DFT results

- triclinic Na$_2$Cu$_5$Si$_4$O$_{14}$ (space group P$\bar{1}$, triclinic): r2SCAN+U shortest Si–O bond length 1.61 Å, shortest Cu–O bond length 1.87 Å, shortest Na–O bond length 2.30 Å
- cubic Li$_3$Mn$_4$PaO$_{12}$ (space group Im$\bar{3}$, cubic): r2SCAN+U shortest Mn–O bond length 1.89 Å, shortest Li–O bond length 2.02 Å, shortest Pa–O bond length 2.45 Å